| crystal | symmetry | system | theory | remark | defect formation energy [eV] |
|---|---|---|---|---|---|
| tetragonal Hf₃Au₅ | P4/mmm | neutral antisite gold on the hafnium sublattice (10-fold site), 32-atom cell, Au-rich | r2SCAN | - | 0.00 |
| Y6Te3Se2 | C2/m | neutral Y vacancy (next to 3 Se and 3 Te), 33-atom cell, from the pure elements | HSE06 | doubtful: it includes the strain energy of another functional's geometry | 1.00 |
| trigonal In₃PAs₂ | P3m1 | neutral indium vacancy (site 3 of 6), 48-atom cell, from the pure elements | SevenNet-0+D3(BJ) (machine-learned potential) | - | 1.68 |
| trigonal Hf₂ZrNb₂S₁₀ | P3m1 | neutral lithium interstitial, 45-atom cell, from the pure elements | r2SCAN+D3(BJ) | - | -2.01 |
| monoclinic ordered ZnGe₀.₅Si₀.₅N₂ | Pm | neutral antisite silicon on the germanium sublattice, 32-atom cell, from the pure elements | r2SCAN+D3(BJ) | - | -2.34 |
| rhombohedral RuCo₃Ge₃Si | R3 | neutral antisite germanium on the ruthenium sublattice, 32-atom cell, from the pure elements | LDA | doubtful: it includes the strain energy of another functional's geometry | 2.90 |
| triclinic ordered In₀.₈₇₅Al₀.₁₂₅Sb | P1 | neutral antimony vacancy (site 3 of 8), 32-atom cell, from the pure elements | PBEsol | doubtful | 1.96 |
| orthorhombic Ta₃MoSi₂ | Fmm2 | neutral tantalum vacancy (next to 3 Mo, 4 Si and 8 Ta), 36-atom cell, from the pure elements | r2SCAN | - | 3.39 |
| tetragonal Sc₂FeS₄ | I4₁/amd | neutral copper interstitial, 28-atom cell, from the pure elements | r2SCAN | doubtful: it includes the strain energy of another functional's geometry | 0.38 |
| trigonal Ba₆Pt₂Au | P3̄1m | neutral platinum vacancy, 27-atom cell, from the pure elements | PBEsol | doubtful | 1.71 |
| MgCdZn2O4 | Pmm2 | neutral Mg vacancy, 32-atom cell, from the pure elements | r2SCAN+D3(BJ)-ATM | - | 8.88 |
| tetragonal Nb₆WPt | I4/mmm | neutral niobium vacancy (14-fold site), 32-atom cell, from the pure elements | PBEsol | - | 3.28 |
| monoclinic Y₄BiAs₂Se | P2/m | neutral arsenic vacancy (site 1 of 2), 32-atom cell, from the pure elements | r2SCAN | - | 4.44 |
| Hf3Ta3NbC7 | P1 | neutral Hf vacancy (site 3 of 3), 28-atom cell, from the pure elements | r2SCAN+D3(BJ) | - | 6.60 |
| monoclinic ordered BiSbSe₀.₅Te₂.₅ | C2/m | neutral antisite antimony on the tellurium sublattice (next to 3 Bi), 40-atom cell, from the pure elements | r2SCAN+D3(BJ) | doubtful: it includes the strain energy of another functional's geometry | 1.09 |
| triclinic FrBrCl₃ | P1 | neutral antisite bromine on the chlorine sublattice (site 4 of 6), 30-atom cell, from the pure elements | PBEsol | - | -0.11 |